Computed values

GGA-PBEsol gives trigonal CaZn₂PSb (P3m1, #156) a density of states within about 0.2 eV of the Fermi level of 0.053 states/eV per atom.
MACE-MPA-0 (machine-learned potential) gives Rb3NbO8 (I-42m) (-1.5% biaxial strain in the (100) plane) a volume of 17.4 Å³ per atom.